| crystal | symmetry | case | functional | mean U by linear response [eV] | mean V to the ligands by linear response [eV] | d share of the valence-band top by PBEsol+U+V [%] |
|---|---|---|---|---|---|---|
| Fe3 O4 | I4_1/amd, No. 141 | element: Fe | PBEsol+U+V | 6.37 | 0.96 | 30 |